Simulation summary

* Ba5Rh2Au in Fmmm, neutral Rh vacancy (site 2 of 2), 32-atom cell, from the pure elements: r²SCAN formation energy 0.67 eV
* AlNbO4 in P2/c, (001) surface, 12.2 Å film: r²SCAN surface energy 1.57 J/m²
* GeS5Se5Sn4 in Cm, two-dimensional (2D) nanosheet, 1 ML: HSE06+D3 cleavage energy 0.22 J/m²
* ReS3Se3W2 in Cm, two-dimensional (2D) nanosheet, 1 ML: MS-B86bl (remark: doubtful) work function 3.45 eV
* AlIr4Ta3 in P4/mmm: r²SCAN lattice constant a 2.887 Å, lattice constant c 14.67 Å, density 18.18 g/cm³, mean distance to the nearest neighbour 2.714 Å, mean distance from Ir to its 13 nearest neighbours 2.847 Å
* AuPt2Zn7 in P3m1: HSE06 density of states within about 0.4 eV of the Fermi level 0.255 states/eV per atom
* Ni5Al in Cmmm, Ga substituting for Al, 1 in 6: HSE06 (remark: doubtful: it includes the strain energy of another functional's geometry) substitution energy 0.55 eV
* AlHfNbO6 in P4_2nm, (100) facet, 4.7 Å thick layer: rMS-RPBEl ionization energy 7.46 eV
* ClHfS2Tl in P2_1/m, (100) facet, 16.0 Å thick layer: MS1 (remark: doubtful: it includes the strain energy of another functional's geometry) surface energy 0.13 J/m²
* Ag2Al2SSe3 in C2: WC electron effective mass 0.15 electron masses
* L12 PdCu3 in Pm-3m, V substituting for Cu, 1 in 24: r²SCAN-L density of states within about 0.4 eV of the Fermi level 0.385 states/eV per atom, spin polarisation near the Fermi level 16.10 %, net spin moment of the cell 1.192 μB, largest spin moment on one atom 1.197 μB
* InNb6Ru in Pm-3, substitutional Ir on the Ru site, 1-in-4 replacement: HSE06 density of states within about 0.4 eV of the Fermi level 0.593 states/eV per atom
* AgGaSc in P6_3/mmc, (11-20) facet, 4.4 Å thick layer: GAM (remark: doubtful: it includes the strain energy of another functional's geometry) surface energy 0.99 J/m²
* AlNb2Pt9 in P4/mmm, neutral Pt vacancy (site 3 of 4), 24-atom supercell: r²SCAN mean outward shift of the defect site's first shell of neighbours -0.036 Å, largest shift of a host atom 0.065 Å
* YIrZn in Cmcm, (100) surface, 6.2 Å film: PBEsol density of states within about 0.2 eV of the Fermi level 0.455 states/eV per atom
* AlCuIrZr in F-43m, neutral Ir vacancy, 32 atoms per supercell, pure elements as reference: PBEsol formation energy 2.24 eV